{"compound": "Pb6S2SeTe3", "space_group": "Pmmm", "method": "r2SCAN+rVV10", "volume [Å3/atom]": 30.9}